Simulation summary

B2 RuV, Sc_V center, on 1 of 16 sublattice sites
functional: DFT-r2SCAN
average DOS within approximately ±0.4 eV of the Fermi level: 1.403 states/eV per atom

BaPdBiSb in P21/m
functional: DFT-r2SCAN
average DOS within approximately ±0.4 eV of the Fermi level: 0.382 states/eV per atom

HfWSi in Pnma, C substituting for Si, 1 in 8
functional: DFT-PBEsol
average DOS within approximately ±0.4 eV of the Fermi level: 0.410 states/eV per atom

BiSi2Sr5 in I4/mcm, no. 140
functional: SCAN
average DOS within approximately ±0.4 eV of the Fermi level: 0.295 states/eV per atom

Cu2GeTe3 in Cm, Pt substituting for Cu, 1 in 10
functional: r2SCAN+SOC
average DOS within approximately ±0.4 eV of the Fermi level: 0.256 states/eV per atom

ordered Ta0.5Nb0.5N in P321, no. 150
functional: DFT-r2SCAN
average DOS within approximately ±0.4 eV of the Fermi level: 0.114 states/eV per atom

D019 InTi3 in P63/mmc, no. 194, Pd_In center, on 1 of 6 sublattice sites
functional: DFT (LDA)
average DOS within approximately ±0.4 eV of the Fermi level: 1.391 states/eV per atom

Rb2TcCl6 in Fm-3m
functional: DFT (LDA)
average DOS within approximately ±0.4 eV of the Fermi level: 0.855 states/eV per atom

3R-NbSe2 in R3m, no. 160, Ta_Nb center, Ta doping level: 8.33%
functional: HSE06+D3(BJ)
remark: doubtful: the cells may differ in a second way, such as a distortion that only some of them made, so their differences needn't come from the stated change
average DOS within approximately ±0.4 eV of the Fermi level: 0.393 states/eV per atom

Bi3Sr2 in C2/m, no. 12
functional: DFT-HSE06
average DOS within approximately ±0.4 eV of the Fermi level: 0.334 states/eV per atom

CoLa5Sn in P4/mmm, no. 123, Au_Co center, on 1 of 4 sublattice sites
functional: DFT-HSE06
average DOS within approximately ±0.4 eV of the Fermi level: 0.919 states/eV per atom

RuAgCuO4 in Imma, neutral Ag vacancy, 28-atom cell
functional: DFT-PBEsol
average DOS within approximately ±0.4 eV of the Fermi level: 0.592 states/eV per atom
net spin magnetic moment per cell: 0.001 μ_B
maximum atom-resolved spin moment: 0.001 μ_B
spin polarization near the Fermi level: -0.03 %

Nb2TiSiC4 in P3m1, Bi substituting for Nb (site 2 of 2), 1 in 8
functional: DFT-PBEsol
average DOS within approximately ±0.4 eV of the Fermi level: 0.404 states/eV per atom

Fe5Pt2PdNi2 in P4/mmm
functional: DFT-PBEsol
average DOS within approximately ±0.4 eV of the Fermi level: 0.817 states/eV per atom
spin polarization near the Fermi level: -45.48 %
maximum atom-resolved spin moment: 2.832 μ_B

Al3FeSn2Y3 in P-62m, no. 189, neutral V_Al center, 27 atoms/cell
functional: DFT-HSE06
average DOS within approximately ±0.4 eV of the Fermi level: 0.255 states/eV per atom

Hf3N6TaZr2 in P3m1, no. 156, O_N center (site 5 of 6), on 1 of 24 sublattice sites
functional: r2SCAN+rVV10
average DOS within approximately ±0.4 eV of the Fermi level: 0.273 states/eV per atom